Within rev-vdW-DF2, CH3C(C)CH adsorbed on Al/Cu-terminated θ-CuAl2(101) (remark: this method missed its lab check) is found to have a formation energy ΔE$_{f}$ with respect to gaseous CH$_{4}$ and H$_{2}$ of 4.48 eV.
the dissociation of adsorbed C$_{2}$H$_{2}$ into 2 adsorbed CH on Si-terminated HfSi(210) (b < c < a setting) was studied in harmonic transition-state theory on r²SCAN+rVV10//rev-vdW-DF2 (remark: the same calculation in rev-vdW-DF2 missed its lab check on barriers), where its decadic logarithm of the forward rate coefficient in s⁻¹ at 200 °C equals 0.3, its decadic logarithm of the forward rate coefficient in s⁻¹ at 300 °C equals 2.6, its decadic logarithm of the forward rate coefficient in s⁻¹ at 400 °C equals 4.2, its common logarithm of the rate constant of the back reaction in s⁻¹ per site, at 300 °C and unit coverages equals 1.1 and its log10 of the reactive sticking coefficient at 300 °C equals 0.0.
the aqueous conversion of [Bi(H2PO4)2(H2O)4]⁺ (distorted pentagonal pyramidal, singlet, ligand bound by 2 phosphoryl O, protonated at phosphoryl O ×4) to [Bi(H2PO4)2(H2O)5]⁺ (pentagonal bipyramidal, singlet, ligand bound by 2 phosphoryl O, protonated at phosphoryl O ×4) (balanced by liquid water; ligand, in any protonation state: phosphate) was studied in LC-ωPBE-D3(BJ)/SMD//B3LYP-D4 with no outer waters (remark: not checked against measurements), where its standard Gibbs energy change (ΔG°, 25 °C) equals 16.4 kJ/mol.
A defect pair of Sc substituting for Hf and C substituting for O (Sc$_{Hf}$–C$_{O}$) in HfO$_{2}$ (space group Pca2$_{1}$, orthorhombic) (charge 0, spin 1/2, on the O site with 3 Hf at a mean 2.10 Å, about C1 symmetry, nucleus: Sc with 6 O at 2.05 to 2.31 Å and 1 C at 2.21 Å, part of the defect, 2.21 Å from the atom with the most spin) was studied in DFT-HSE06 (remark: this charge is never the stable one; the electron may be partly the host's own), where its spin density integrated over the atom's Voronoi cell equals 0.020 electrons, its p-projected spin magnetization within the atom's PAW sphere equals 0.003 electrons and its d contribution to the site's PAW-sphere spin magnetisation equals 0.015 electrons.
the gas-phase dissociative electron attachment e⁻ + GaMe2(nBu) → GaMe(nBu)⁻ + CH3 was studied in CCSD(T)//ωB97X-D3(BJ) (remark: not checked against measurements), where its thermochemical threshold at 0 K equals 2.14 eV.
Within TASK on r²SCAN geometries, SrTiO$_{3}$ in the cubic Pm-3m structure with 4.17% of the O atoms replaced by F (2.1×10²¹ cm⁻³) (periodic dopants in charge state q = 0, undoped lattice parameters from r2SCAN, w/o SOC) (remark: not checked against measurements; forms that distort the whole host were lower) is found to have a shift on doping of the fourth-lowest level into which the valence band edge splits of 0.005 eV and a spectral weight of the fourth-lowest level into which the valence band edge splits of 33 %.
Within r²SCAN+rVV10, HfCp(NMe2)3 adsorbed on bare Al(111) (coverage 0.91 per nm², intact) is found to have an adsorption-induced work function change of -1.63 eV.
Within HSE06 ΔSCF on r²SCAN+rVV10 geometries, a C atom (bonded to 2 C and F) of intact adsorbed hexafluorobutadiene on pristine MgO (100) facet (surface concentration Γ = 0.71 nm⁻²) (remark: not checked against measurements; at best metastable, as a reacted form is lower) is found to have a core-level C 1s binding-energy shift relative to C bonded to 2 C and F in gaseous C$_{4}$F$_{6}$ of -2.66 eV.
Within DFT-HSE06, Ga on Al's site next to Hf on Al's site in θ-Al2O3 (space group C2/m) (charge 0, spin 1/2, on the Al site with 4 O at a mean 1.77 Å and the Al site with 6 O at a mean 1.93 Å, about C1 symmetry, nucleus: Al with 6 O at 1.80 to 2.01 Å, 4.42 Å from the atom with the most spin) (remark: this charge is never the stable one; the isotropic part lacks core polarization) is found to have an isotropic component of the aluminum-27 hyperfine interaction of 33.0 MHz and a ²⁷Al anisotropic hyperfine constant b (A∥ = a + 2b) of 1.80 MHz.
Within r²SCAN with semicore states, an In atom (bonded to 5 O at 2.09 to 2.29 Å) in amorphous InGaZnO_x (In/Ga/Zn molar ratio 3/1/1) (quenched sample no. 6, free of defects) (remark: such values missed their lab check, which had only other elements; a learned potential made the glass) is found to have a ¹¹⁵In quadrupolar coupling constant C_Q of 322 MHz.
Within PW6B95-D3(BJ)//ωB97X-D3(BJ), the gas-phase reaction Ni(CH2CHCH2)Cp + SiCl$_{4}$ → NiCpCl + SiCl$_{3}$CH$_{2}$CHCH$_{2}$ (remark: not checked against measurements; part of the path wasn't followed, so the barrier may be higher) is found to have a H(TS) − H(separated reactants) at 298 K on the singlet (S = 0) surface of 114.6 kJ/mol.
Nb self-diffusion along the Σ5 (210)[001] symmetric tilt grain boundary in bcc Nb was studied in RPBE (remark: the same calculation in r2SCAN missed its lab check), where its E$_{f}$(V_Nb) equals 1.00 eV and its Nb self-interstitial formation energy equals 0.64 eV.
Within r²SCAN on r²SCAN+rVV10 geometries, the reaction La-O + HCl → La-Cl + H-O of one molecule with one La-O bond in glassy La$_{2}$Hf$_{2}$O$_{7}$ (for cleavage of one typical La–O bond of length 2.55 Å, La center bound to 8 O, departing O bound to 2 Hf and 2 La, angles at O of 95°, 99° and 129° to the bond) (remark: the same calculation in r2SCAN+rVV10 missed its lab check on reaction energies; a learned potential made the glass; other bonds change too; the search is unsure in glasses with a metal; the molecule falls apart with no barrier; the attacked bond doesn't fully break) is found to have a product-state energy with the free molecule plus empty glass as the zero of energy (negative = more stable) of -0.71 eV.
A defect pair of interstitial H and Al substituting for Zr (H$_{i}$–Al$_{Zr}$) in HfZrO$_{4}$ (space group Pc, monoclinic) (polar orthorhombic phase, Hf and Zr in alternate (001) planes, charge -1, spin 1/2, about C1 symmetry, nucleus: Zr with 7 O at 2.09 to 2.48 Å, with the most spin) was studied in r²SCAN on HSE06 geometries (remark: not checked against measurements; this charge is never the stable one), where its ⁹¹Zr quadrupole coupling constant C$_{Q}$ equals 20.1 MHz.
A periodically ordered alloy containing 1 Si_Ti per 8 Ti lattice sites in TiN (space group Fm$\bar{3}$m, cubic) (neutral Ti7SiN8 cell of symmetry Fm-3m, in tension along [100], other stresses relaxed) was studied in DFT-r2SCAN, where its strain energy at 13.8% tensile strain equals 177.1 meV atom⁻¹.
A C atom (in C2H6N; bonded to 3 H and N; one of 2 alike) of reacted Sn(NMe2)4 (split into C6H18N3Sn (on Cu) and C2H6N (on Cu)) on clean Cu(111) (surface concentration Γ = 0.67 nm⁻²) was studied in r²SCAN on r²SCAN+rVV10 geometries (remark: other products may be lower), where its Bader charge on C in the ground state equals 0.42 e, its Bader atomic charge q(C) in the core-hole final state, hole charge counted equals -0.75 e and its ΔN$_{Bader}$ of the adsorbate (core-hole state minus ground state, overestimates charge transfer) equals 0.54.